First-principles data

We ran HISS on CuAg₉ (C2/m) and found that its density of states N(E) averaged over approximately E_F ± 0.2 eV is 0.224 states/eV per atom. We ran PBEsol on Zn₂SnTiHf₂N₂ (Amm2) and found that its formation energy per atom is -0.50 eV atom⁻¹. We ran r2SCAN on Pt₅B₂ (C2/c) and found that its length of lattice vector a is 13.71 Å, its cell parameter along the b axis is 4.795 Å, its lattice parameter c is 5.870 Å, its ρ_calc is 17.63 g/cc, its mean nearest-neighbor separation is 2.125 Å and its β angle of the conventional unit cell is 103.2 deg. We ran AM05 on OsBaF₆ (R-3) (remark: doubtful: it includes the strain energy of another functional's geometry) and found that its formation energy per atom is -2.59 eV atom⁻¹. We ran PBEsol on GaAl₅Ag₃Pd₃La₃ (P1) (intermediate pair) and found that its density of states N(E) averaged over approximately E_F ± 0.4 eV is 0.655 states/eV per atom and its binding energy E_b of the defect pair (negative for attraction) is -0.013 eV. When a bismuth-for-tin substitution in perovskite cadmium metastannate (1 in every 8 substituted) is calculated with r2SCAN, the length of lattice vector a is 5.637 Å, the cell parameter along the b axis is 7.966 Å, the lattice parameter c is 5.510 Å, the average distance from the dopant site to its 6 nearest neighbors is 2.183 Å and the change in cell volume per atom is 2.080 %. We ran r2SCAN on a ZnAg₂Ca₃(101) slab (P4/mmm) (film thickness 6.9 Å) and found that its surface formation energy is 0.84 J m⁻². We ran PET-OMat-S (machine-learned potential) on Fe₆SiSnGe (P-6) and found that its polycrystalline shear wave velocity is 2.184 km s⁻¹ and its Debye temperature Θ_D from the average sound velocity is 309.6 K. When CaBaO₂ (Pnma) is calculated with HSE06, the length of lattice vector a is 6.248 Å, the cell parameter along the b axis is 3.708 Å, the lattice parameter c is 12.13 Å, the ρ_calc is 4.947 g/cc, the mean nearest-neighbor separation is 2.407 Å and the smallest interatomic separation is 2.294 Å. When a ReCs₂FBr₅(100) slab (I4mm) (film thickness 3.7 Å) is calculated with r2SCAN (remark: not the ground state), the surface formation energy is 0.13 J m⁻². We ran r2SCAN on a neutral Ni-on-Sc antisite in ScNi2Ga (Fm-3m) (32-atom cell) and found that its mean outward NN displacement Δr around the defect is -0.165 Å and its largest displacement of a host atom is 0.165 Å. When W₄ZrHf (F-43m) is calculated with MS-B86bl, the cell volume per atom is 18.2 Å³/atom. When Pt₂VS₄Te₂ (C2/m) is calculated with LDA (remark: doubtful), the density of states N(E) averaged over approximately E_F ± 0.2 eV is 0.447 states/eV per atom and the near-E_F spin polarization is 74.97 %. When a neutral missing titanium atom (site 1 of 3) in titanium(III) sulfide (Ti₂S₃) (P-31c) (Ti-rich case, periodic cell with 40 atoms) is calculated with PET-MAD-S 1.6 (machine-learned potential), the defect formation enthalpy ΔH_f is 3.64 eV. We ran r2SCAN on a CuRu₂NbTa₂(110) slab (P4mm) (film thickness 6.4 Å) and found that its mean nearest-neighbor separation is 2.596 Å, its slab thickness between the outermost nuclei is 4.680 Å and its smallest interatomic separation is 2.519 Å. When wurtzite-stannite SnHgAg₂Se₄ is calculated with HSE06, the theoretical largest spacing between adjacent energy levels near the Fermi level is 0.446 eV and the theoretical E_LUMO − E_HOMO is 0.446 eV. When a CoFe₆(110) slab (I4/mmm) (film thickness 9.9 Å) is calculated with EAM (force field), the surface formation energy is 1.53 J m⁻². When a SnSrTeO₆(11-20) slab (P312) (film thickness 10.7 Å) is calculated with HISS+SOC (remark: doubtful: it includes the strain energy of another functional's geometry), the surface formation energy is 1.37 J m⁻². We ran TPSS on MoWO6 (P4mm) (remark: doubtful: the gap is so narrow that the bands may be inverted) and found that its m_e* is 0.23 m_e. When a GaNiY(010) slab (Pnma) (film thickness 8.5 Å) is calculated with HSE06, the theoretical electronic band gap is 0.00 eV. When Bi substituting for Sb in Sc2AsSb (P63/mmc) (1 in 8) is calculated with r2SCAN, the length of lattice vector a is 4.001 Å, the lattice parameter c is 13.33 Å, the average distance from the dopant site to its 6 nearest neighbors is 2.976 Å and the change in cell volume per atom is 0.364 %. We ran PET-MAD-S 1.6 (machine-learned potential) on a Zn₆Pt₃Ba₂(10-10) slab (P-62m) (film thickness 13.5 Å) and found that its surface formation energy is 0.69 J m⁻². We ran PBEsol+DMFT on a (0001) film of RhPd (about 9 Å thick ({0001} on the underlying hexagonal axes), with Li for the outermost Pd) and found that its largest persistent d-electron local moment in the paramagnet is 0.156 μB, its largest unscreened (instantaneous) d-shell local moment is 1.241 μB and its quasiparticle mass enhancement is 1.211. We ran HSE06 on a SnSTe(110) slab (Imma) (film thickness 8.3 Å) and found that its EA is 5.11 eV. We ran PBEsol on a neutral missing aluminum atom (next to 4 Ag, 9 Al and 1 Sr) in Al₇Ag₅Sr (Cm) (26 atoms/cell) and found that its density of states N(E) averaged over approximately E_F ± 0.4 eV is 0.309 states/eV per atom. We ran r²SCAN+SOC on an AgMgF₄(001) slab (P2₁/c) (film thickness 13.5 Å) and found that its density of states N(E) averaged over approximately E_F ± 0.2 eV is 0.573 states/eV per atom. We ran LDA on Sc₃BC₃ (P4/mmm) (remark: doubtful: it includes the strain energy of another functional's geometry) and found that its formation energy per atom is -0.57 eV atom⁻¹. We ran PBEsol on a neutral Cu vacancy in AuCuIn4 (P4/mmm) (24-atom cell) and found that its density of states N(E) averaged over approximately E_F ± 0.4 eV is 0.349 states/eV per atom. We ran optB88-vdW on a phosphorus-for-sulfur substitution (site 1 of 3) in W₃NbS₃Se₅ (P3m1) (1 in every 9 substituted) and found that its density of states N(E) averaged over approximately E_F ± 0.4 eV is 0.345 states/eV per atom. When the (11-20) surface of TiAuAl (P63/mmc) (8.8 Å film) is calculated with r2SCAN, the mean nearest-neighbor separation is 2.673 Å, the slab thickness between the outermost nuclei is 6.963 Å and the smallest interatomic separation is 2.518 Å. We ran LDA on BiSrBaF₂ (I4mm) (remark: doubtful: it includes the strain energy of another functional's geometry) and found that its formation energy per atom is -2.83 eV atom⁻¹. We ran r²SCAN+SOC on a silicon-for-boron substitution (site 3 of 3) in AlB₆N₇ (C2) (1 in every 24 substituted) (remark: doubtful: it includes the strain energy of another functional's geometry) and found that its energy of substitution is 4.00 eV.